Simulation summary

rutile (TiO2), Mo-for-Ti substitution (Mo_Ti), spin state with total moment 1 μB for defect charge +1 and 2 μB for defect charge 0
functional: HSE06
remark: depends on the cell's size; the host also self-traps holes; such energies were too low in their lab check
vertical emission energy for radiative hole capture at charge state 0: 1.63 eV
vertical optical transition energy for hole ionization at q = +1: 3.42 eV

alpha-Al2O3 (R-3c), Y on Al's site next to a vacancy of O, net spin 1 μB at charge +3 and 0 μB at charge +2
functional: DD-r²SCAN
remark: such values missed their lab check
vertical emission energy for radiative electron capture at charge state +3: 7.06 eV
vertical optical transition energy for hole ionization at q = +3: 3.09 eV

monoclinic HfO2 (P21/c), N on O's site next to Ta on Hf's site, on the O site with 4 Hf neighbours at a mean 2.20 Å, net spin 0 μB at charge 0 and 1 μB at charge -1
functional: DD-r²SCAN
remark: the host also self-traps holes; such values missed their lab check
vertical emission energy for radiative hole capture at charge state -1: 4.56 eV
vertical optical transition energy for hole ionization at q = 0: 6.33 eV

hafnium zirconium oxide HfZrO4 (Pc, #7), vacancy-Sc pair (V_O–Sc_Hf), on the O sublattice with 2 Hf and 1 Zr neighbours, average bond length 2.11 Å, total magnetization 1 μB for q = 0 and 0 μB for q = -1, in a metastable structure at q = -1
functional: DD-r²SCAN
remark: such values missed their lab check
vertical emission energy for radiative electron capture at charge state 0: 0.58 eV
vertical defect-to-conduction-band transition energy, initial charge -1: 2.37 eV

diamond cubic Si (Fd-3m), S on Si's site next to Zn on Si's site, net spin 1 μB at charge +1 and 0 μB at charge 0
functional: HISS
remark: such values missed their lab check
vertical emission energy for radiative electron capture at charge state +1: 1.07 eV
vertical optical transition energy for hole ionization at q = +1: 0.34 eV

cubic In2O3, Hg-for-In substitution (Hg_In), In sublattice position coordinated by 6 O atoms, mean separation 2.19 Å, total spin magnetization 0 μB (charge state +1), 1 μB (charge state 0)
functional: HSE06
remark: such energies were too low in their lab check
vertical emission energy for radiative electron capture at charge state +1: 0.69 eV
vertical defect-to-conduction-band transition energy, initial charge 0: 2.55 eV

B4 ZnO, vacancy-Si pair (V_O–Si_Zn), spin state with total moment 1 μB for defect charge +3 and 0 μB for defect charge +2
functional: HSE06
remark: one charge is never the lowest (negative U); the pair isn't bound at some charges; such energies were too low in their lab check
vertical emission energy for radiative electron capture at charge state +3: 0.40 eV
vertical defect-to-conduction-band transition energy, initial charge +2: 2.36 eV
vertical emission energy for radiative hole capture at charge state +2: 0.19 eV
vertical optical transition energy for hole ionization at q = +3: 2.14 eV

InGaZnO4 (P2/m), Mg on Zn's site next to a vacancy of Zn, with its cations ordered, net spin 1 μB at charge +1 and 0 μB at charge 0
functional: HSE06
remark: one charge is never the lowest (negative U); such energies were too low in their lab check
vertical emission energy for radiative electron capture at charge state +1: 0.16 eV
vertical defect-to-conduction-band transition energy, initial charge 0: 3.02 eV
vertical optical transition energy for hole ionization at q = +1: 2.86 eV

α-quartz GeO2 (P3121), N on O's site, net spin 1 μB at charge 0 and 0 μB at charge -1
functional: HSE06
remark: such energies were too low in their lab check
vertical emission energy for radiative electron capture at charge state 0: 0.89 eV
vertical defect-to-conduction-band transition energy, initial charge -1: 3.18 eV
vertical emission energy for radiative hole capture at charge state -1: 2.41 eV
vertical optical transition energy for hole ionization at q = 0: 4.69 eV

rutile SnO2 (P4_2/mnm, #136), Fe-for-Sn substitution (Fe_Sn), spin state with total moment 4 μB for defect charge 0 and 5 μB for defect charge -1
functional: r2SCAN
remark: such energies were too low in their lab check
vertical emission energy for radiative electron capture at charge state 0: 0.06 eV
vertical optical transition energy for hole ionization at q = 0: 1.72 eV

cubic Y2O3, Bi-for-Y substitution (Bi_Y), Y sublattice position coordinated by 6 O atoms, mean separation 2.28 Å, total spin magnetization 1 μB (charge state +1), 0 μB (charge state 0)
functional: HISS
remark: one charge is never the lowest (negative U); such values missed their lab check
vertical emission energy for radiative electron capture at charge state +1: 3.05 eV
vertical defect-to-conduction-band transition energy, initial charge 0: 5.37 eV

monoclinic ZrO2, Sn-for-Zr substitution (Sn_Zr), spin state with total moment 1 μB for defect charge -1 and 0 μB for defect charge -2
functional: r2SCAN
remark: one charge is never the lowest (negative U); the host also self-traps holes; such energies were too low in their lab check
vertical emission energy for radiative hole capture at charge state -2: 2.44 eV